Computed values

compound  system  method  remark  initial-state O 1s binding-energy shift (relative to its element's mean in the defect-free film) [eV]  initial-state O 1s binding-energy shift (relative to the same atom without the defect) [eV]
a-InGaO (In:Ga = 1:5)  O atom (bonded to 1 In and 2 Ga; 2.65 Å from the defect) at interstitial H (charge +1; as a hydroxyl; nearest metals Ga at 2.3 Å, Ga at 2.5 Å, Ga at 2.6 Å, Ga at 3.0 Å and Ga at 3.2 Å)  r²SCAN  not checked against measurements; a learned potential made the glass; without the cell's charged background, about 0.2 eV higher per unit of positive charge; with the core hole its sign may differ  -0.06  0.26
amorphous In-Ga-Zn-O (In:Ga:Zn = 1:3:2)  O atom (bonded to 1 In, 1 Ga and 1 Zn; 2.74 Å from the defect) (the lower in shift of 2 such) at an O vacancy (charge +2; the missing O was bonded to 2 Ga and 1 Zn; nearest metals Ga at 2.0 Å, Zn at 2.2 Å, Ga at 2.2 Å, Ga at 2.9 Å and Ga at 2.9 Å)  r²SCAN  not checked against measurements; a learned potential made the glass; without the cell's charged background, about 0.2 eV higher per unit of positive charge; with the core hole its sign may differ  -0.06  0.40